Calculated properties

| Formula | Case | Method | Remark | Result |
|---|---|---|---|---|
| GaN | Fe–F defect pair (Fe_Ga–F_i), spin-polarized, total moment 3 μB at charge state +1 and 4 μB at charge state 0, not the lowest-energy structure but a metastable one at charge state 0 | HSE06 + one-dimensional multiphonon theory | the same atoms are lower as another defect; may be a broken-symmetry spin state; the pair isn't bound at some charges; such values missed their lab check badly, and real capture can be far faster | direct multiphonon hole capture cross-section at room temperature, charge state 0 5.3e-15 cm²; direct multiphonon hole capture cross-section at 150 K, charge state 0 5e-15 cm²; direct multiphonon hole capture cross-section at 450 K, charge state 0 5.4e-15 cm²; Cp (300 K, direct multiphonon capture, defect charge q = 0 before capture) 5.4e-08 cm³/s; local Arrhenius activation energy of the cross-section for capturing a hole at charge 0, near 300 K 0.00 eV |
| Si | C–N defect pair (C_Si–N_Si), spin magnetic moments of 1 and 0 μB in charge states 0 and -1, respectively | DD-r²SCAN + one-dimensional multiphonon theory with HSE06 coupling | from an extrapolated curve; other routes probably dominate; such values missed their lab check badly, and real capture can be far faster | direct multiphonon hole capture cross-section at room temperature, charge state -1 1.7e-17 cm² |